Computed values

| Crystal | Symmetry | Functional | Remark | Bulk modulus K [GPa] |
|---|---|---|---|---|
| monoclinic Cu₃In₂FeS₆ | C2 | PET-OMat-S (machine-learned potential) | not the ground state | 70 |
| MgCu2GeTe4 | I-42m | r2SCAN | - | 53 |
| CaCdOS | P63mc | MACE-MPA-0+D3(BJ) (machine-learned potential) | - | 72 |
| trigonal KLaSnF₆ | P3 | PBEsol | - | 52 |